SrSb2 (P21/m) | r²SCAN+rVV10 | mass density: 5.75 g cm⁻³ | formation energy ΔEcp relative to the most competing phases: -9 meV atom⁻¹ | cohesive energy of the solid: 3.31 eV/atom | total DOS at the Fermi energy: 0.04 per eV per atom
LiH5C3O4 (P21/c) | r²SCAN+rVV10 | mass density: 1.71 g cm⁻³ | formation energy ΔEcp relative to the most competing phases: 128 meV atom⁻¹ | cohesive energy of the solid: 4.64 eV/atom
Ti2Zn2Al (Cmmm) | r2SCAN meta-GGA | mass density: 5.46 g cm⁻³ | formation energy ΔEcp relative to the most competing phases: 21 meV atom⁻¹ | cohesive energy of the solid: 3.51 eV/atom | total DOS at the Fermi energy: 0.46 per eV per atom
Ba3P2O6 (R-3m), no spin | r2SCAN meta-GGA | mass density: 4.56 g cm⁻³ | cohesive energy of the solid: 5.13 eV/atom
Fe5AlSi4 (R-3m) | r2SCAN meta-GGA | mass density: 6.74 g cm⁻³ | formation energy ΔEcp relative to the most competing phases: 1 meV atom⁻¹ | cohesive energy of the solid: 4.86 eV/atom | total DOS at the Fermi energy: 0.16 per eV per atom
Sc8PtAu2 (C2/m) | r2SCAN meta-GGA | mass density: 6.69 g cm⁻³ | formation energy ΔEcp relative to the most competing phases: 27 meV atom⁻¹ | cohesive energy of the solid: 4.70 eV/atom | total DOS at the Fermi energy: 0.35 per eV per atom
In2ZrSe3 (P21/m) | r2SCAN meta-GGA | mass density: 5.42 g cm⁻³ | formation energy ΔEcp relative to the most competing phases: 38 meV atom⁻¹ | cohesive energy of the solid: 3.99 eV/atom
Sr2Pd12Si7 (P-6) | r2SCAN meta-GGA | mass density: 8.13 g cm⁻³ | formation energy ΔEcp relative to the most competing phases: 12 meV atom⁻¹ | cohesive energy of the solid: 4.80 eV/atom | total DOS at the Fermi energy: 0.45 per eV per atom